Simulation summary

At the DFT-PBEsol level, Ag2CaCd2 in I4/mmm (remark: without LO-TO splitting) shows a top optical phonon of 167 cm⁻¹.
At the DFT (LDA) level, Ti3Pt2PdGa2Al in Amm2 (remark: doubtful: it includes the strain energy of another functional's geometry) shows an energy of formation of -0.82 eV per atom.
According to r²SCAN+D4, Ba3In2As2P2 in C2 has a mean electron mass of 0.29 electron masses.
According to DFT-PBEsol, CoCuAg8 in Cmmm (remark: not the ground state) has a bulk modulus of 128 GPa.
According to MACE-MPA-0 (machine-learned potential), Br2Cl4InSr2Tl in P1 has a bulk modulus of 15 GPa.
According to PET-OMAD-S (machine-learned potential), TaNb2Cu6In3 in Cmmm has a volume of 15.3 Å³ per atom.
According to HSE06+D3(BJ), InGa7Se6S2 in P3m1 (-1% uniaxial strain along [11-20]) has a volume of 23.3 Å³ per atom.
According to optPBE-vdW, Al2Co in I4/mmm has an energy of formation of -0.42 eV per atom.